Computed values

melt-quenched amorphous InGaZnO4 (quench rate 3 K/ps), Zn atom (bonded to 4 O at 1.93 to 2.13 Å), no defects, quench #1 | HSE06 on r2SCAN geometries (remark: such values missed their lab check; a learned potential made the glass) | ⁶⁷Zn NQCC (C_Q) 27.8 MHz
amorphous In-Ga-Zn-O (In:Ga:Zn = 1:1:2), Zn atom (bonded to 6 O; to 5 O without the defect; 2.51 Å from the defect) at interstitial H (charge -1; as a hydroxyl; nearest metals Zn at 2.5 Å, Zn at 2.5 Å, Zn at 2.6 Å, Ga at 2.7 Å and In at 2.8 Å) | DFT (r2SCAN) (remark: such values missed their lab check; a learned potential made the glass; metals trap two of the electrons, and in HSE06 such forms are almost never as stable as charge +1; includes a lasting rearrangement of the glass) | ⁶⁷Zn NQCC (C_Q) 19.4 MHz | quadrupolar asymmetry parameter η_Q 0.38